Calculated properties

GGA-PBE gives 4H-SiC (P63mc) (-3.6% biaxial strain in the (0001) plane, other dimensions held) a hole mass (harmonic mean over directions) of 0.762 m_e. When unstrained SiC (4H, P63mc) is measured, the hole mass is 1 m_e (300 K).
r²SCAN gives Zr3Si5C8 (#156) a hole mass (harmonic mean over directions) of 0.389 m_e.